First-principles data

beta-NiS / DFT (r2SCAN) / ΔEf -0.5 eV/atom [observed: formation enthalpy = -82 kJ/mol (millerite, 298.15 K)]
tetragonal Al2SiTe [P-4m2, #115] / r2SCAN+rVV10 / mean atomic volume 26 Å^3/atom
hexagonal WS2 / DFT (r2SCAN) / modulus of elasticity in shear 32 GPa / elastic modulus (E) 77 GPa [observed: WS2 (P63/mmc): Young's modulus = 302.4 GPa (monolayer)]
trigonal Bi2Ca2Te5 [P-3m1, #164] / r2SCAN+rVV10 / density ρ 6.19 g cm⁻³ / E_hull (compound itself excluded from the hull) 20 meV atom⁻¹ / cohesive energy Ec 3.44 eV/atom